DFT results

1. ordered In₀.₈Ga₀.₂Sb(100) surface (Imm2, orthorhombic), 6.8 Å film: PBEsol electron affinity 4.50 eV
2. akimotoite (magnesium metasilicate) (R3̄, rhombohedral), (0001) slab, 13.7 Å film: HSE06@PBE calculated band gap 5.57 eV [experiment: bulk MgSiO3 (enstatite, Pbca): band gap = 8.8 eV (300 K, normal-incidence specular reflectance)]
3. NbMoW (P-3m1): PBE density 12.48 g/cm³, mean distance to the nearest neighbour 2.774 Å, lattice constant a 4.536 Å, lattice constant c 5.567 Å, mean distance from Mo to its 8 nearest neighbours 2.778 Å, mean distance from W to its 8 nearest neighbours 2.778 Å
4. corundum-type In2O3 (R-3c), (0001) surface, 4.8 Å film: PBEsol surface energy 1.25 J/m²